We ran HSE06 hybrid DFT on a (100) film of SrPd2Si2 (about 8 Å thick, with Zn for the outermost Pd) and found that its electronic DOS in a window of about ±0.2 eV centered on the Fermi energy is 0.270 states/eV per atom.
We ran HSEsol on the (001) surface of AuGaTe3 (P-1) (12.5 Å film) (remark: doubtful: it includes the strain energy of another functional's geometry) and found that its surface formation energy is 0.32 J/m^2.
When the (100) facet of LaSb2 (lanthanum diantimonide) (#129) (9.0 Å film) is calculated with DFT-LDA (remark: doubtful: it includes the strain energy of another functional's geometry), the surface formation energy is 0.74 J/m^2.
We ran r2SCAN+D3(BJ) on Al2Pd4TiHf(11-20) (#187) (8.4 Å film) and found that its E_vac − E_F is 4.48 eV.
When Ga4WMoSb2O16 (#71) is calculated with PBEsol+DMFT (remark: doubtful: a missing or small moment may come from starting with too little spin, or none), the calculated energy gap is 0.00 eV.
When Mo6NbTa5 (#71) is calculated with r2SCAN+SOC, the electronic DOS in a window of about ±0.4 eV centered on the Fermi energy is 0.725 states/eV per atom.
When substitutional Ga on the Co site in D019 Co3W (5.56% Ga) is calculated with PBEsol+DMFT, the largest screened d-shell local moment in the paramagnetic phase is 0.214 Bohr magnetons and the largest instantaneous d-shell magnetic moment is 1.459 Bohr magnetons.
We ran DFT (PBEsol) on Ca5Ge3H (#140) (remark: doubtful: it relaxed to a cell whose proportions differ from the given one's by over 8%) and found that its electronic DOS in a window of about ±0.4 eV centered on the Fermi energy is 0.484 states/eV per atom.
When MgZn3SSe3 (Cm) is calculated with HSE06 hybrid DFT, the unit-cell parameter a is 14.85 Å, the b is 4.032 Å, the c-axis length is 6.978 Å, the crystal density is 4.397 g cm⁻³, the ⟨d_NN⟩ is 2.423 Å and the interaxial angle β in the conventional cell is 117.8 deg.
When Zr4Ti3HfO4 (#156) is calculated with DFT (PBEsol), the elastic constant C33 is 315.1 GPa, the elastic constant C44 is 92.28 GPa, the maximum zone-centre phonon frequency ω_max of the modelled cell is 440.5 cm^-1, the enthalpy of mixing ΔH_mix from the P3m1 end members HfZrO and TiZrO is 5.988 meV/atom, the polycrystalline Poisson's ratio ν (Hill average) is 0.279 and the isotropic aggregate V_P is 6.442 km/s.
When In2ScYN4 (#11) is calculated with HSE06 hybrid DFT, the calculated energy gap is 2.22 eV.
When the (110) facet of SrZrO3 (strontium zirconate) (#15) (11.1 Å film) is calculated with HSE12, the electron affinity χ is 1.94 eV.
We ran HSE06 hybrid DFT on the (100) surface of NaAlI4 (I-4) (7.1 Å film) and found that its electron affinity χ is 2.17 eV.
When BaKSb (#194) is calculated with mTASK, the conduction-band effective mass is 0.45 m₀.
We ran HSE06 hybrid DFT on Ca substituting for In in Ni3In (P63/mmc) (1 in 6) (remark: doubtful: it includes the strain energy of another functional's geometry) and found that its energy of substitution is 0.88 eV.
We ran r2SCAN meta-GGA on the neutral Au vacancy (site 2 of 7) in InAu14Pd (#38) (32-atom cell, from the pure elements) and found that its ΔE_f is 0.51 eV.